Simulation summary

Calculations on an O vacancy with added F near the interface of amorphous HfO2 on amorphous SiO2 (1.5 Å into the amorphous SiO2 from interface 1) with hybrid DFT (HSE06) (remark: one site in one model; not checked against measurements) yield a F binding energy relative to interstitial F 4.8 Å into a-SiO2, positive if bound, EF at the VBM of a-HfO2 of 3.46 eV, a binding energy versus interstitial F 4.8 Å into amorphous SiO2, positive if bound, EF at the center of the a-HfO2 band gap of 3.46 eV and a F binding energy relative to interstitial F 4.8 Å into a-SiO2, positive if bound, EF at the CBM of a-HfO2 of 0.81 eV.